Q: What does LC-ωPBE-D3(BJ)/SMD//B3LYP-D4 give for NH$_{4}$⁺-assisted Ge–Si cleavage by aqueous HF$_{2}$⁻ in the Ge(SiH$_{3}$)(OH)$_{2}$-SiH$_{3}$ model of SiGe (associative mechanism, 3 additional explicit waters, preformed etchant complex at 1 mol/L) (remark: this method missed its lab check; ωB97M-V's barriers for Ge and SiGe are far above those from measured etch rates)?
A: The overall free-energy barrier ΔG‡ (25 °C, largest climb from the reactants or any earlier minimum) is 148.1 kJ mol⁻¹ and the lg(k/s⁻¹) per bond from Eyring theory at 25 °C and c(preassociated etchant) = 1 mol/L is -13.1.

Q: What does PBE0-D3(BJ)/SMD//B3LYP-D4 give for the aqueous cleavage of the Ge-Ge bond of Ge(GeH3)(OH)2-GeH3 (a cluster model of germanium) by HF with HCl (associative mechanism, 3 additional explicit waters, preformed etchant complex at 1 mol/L) (remark: this method missed its lab check; ωB97M-V's barriers for Ge and SiGe are far above those from measured etch rates)?
A: The overall free-energy barrier ΔG‡ (25 °C, largest climb from the reactants or any earlier minimum) is 138.4 kJ mol⁻¹ and the lg(k/s⁻¹) per bond from Eyring theory at 25 °C and c(preassociated etchant) = 1 mol/L is -11.4.

Q: What does PBE0-D3(BJ)/SMD//B3LYP-D4 give for the aqueous cleavage of the Si-N bond of SiH(NH2)2-NHSiH3 (a cluster model of hydrogen-rich nitride or polysilazane) by HF (3 further explicit waters, etchant at 1 mol/L, associative path) (remark: this method missed its lab check; probably overstates the barrier, as another protonated group would leave first; ωB97M-V's Si-N barriers are far below those from measured etch rates)?
A: The overall free-energy barrier ΔG‡ (25 °C, largest climb from the reactants or any earlier minimum) is 61.6 kJ mol⁻¹ and the log10 k (Eyring, per bond, k in s⁻¹, 25 °C, 1 M etchant) is 2.0.

Task: estimate the ωB97M-V/C-PCM//B3LYP-D4 result for the Ge(OSiH$_{3}$)$_{2}$(SiH$_{3}$)-SiH$_{3}$ + CH3C(O)OOH reaction in water (Ge–Si bond oxidation, cluster model of SiGe under native oxide) (microsolvated by 3 additional H2O, c(etchant) = 1 mol/L, oxidation in multiple steps) (remark: this method missed its lab check; ωB97M-V's barriers for Ge and SiGe are far above those from measured etch rates).
Answer: overall free-energy barrier ΔG‡ (25 °C, largest climb from the reactants or any earlier minimum) 89.4 kJ mol⁻¹ and log10 k (Eyring, per bond, k in s⁻¹, 25 °C, 1 M etchant) -2.9